chalcopyrite-type CuPN2, interstitial Li atom by hybrid DFT (HSE06) => ε(+/0) − Ev 3.23 eV, Ec − ε(+/0) 0.05 eV
ordered In1.5Al0.5O3 (R-3, #148), Co incorporated on the In sublattice by r²SCAN with HSE06 band edges (remark: further charges may be stable) => unpaired electron count at charge +2 2, unpaired electron count at charge 0 4, unpaired electron count at charge -1 3
ordered Mg0.75Zn0.25Te (P-43m, #215), Zn vacancy, growth conditions most conducive to defect formation by r²SCAN+rVV10 with HSE06 band edges => defect formation enthalpy with the Fermi energy at midgap 1.29 eV
(0001) β-KBiSe2 surface, terminated by a half-occupied layer of K over Se by r²SCAN+rVV10 => vertical relaxation of surface potassium (negative towards the centre of the slab) -0.37 Å
HfS3 (P21/m) by r²SCAN+rVV10 => exfoliation energy normalised by in-plane area 20.7 meV/Å², exfoliation energy per atom 47 meV atom⁻¹, ionization potential (IP) of the isolated layer 6.25 eV
BaSi(PO4)2 (C2/m, #12), Mn incorporated on the Si sublattice by r²SCAN with HSE06 band edges => unpaired electron count at charge 0 3, unpaired electron count at charge -1 4, unpaired electron count at charge -2 5
AgCuCdSnSe4 (I-4), Ag on Cd's site, in the growth that favours it most by r²SCAN+rVV10 with HSE06 band edges => energy of formation for net charge 0 with the electron chemical potential at the VBM 0.62 eV, energy of formation for net charge -1 with the electron chemical potential at the VBM 0.67 eV
CdSiP1.786As0.214 (I-42d, #122), configurationally random alloy by DFT (r2SCAN) => mean atomic volume 21.5 A^3/atom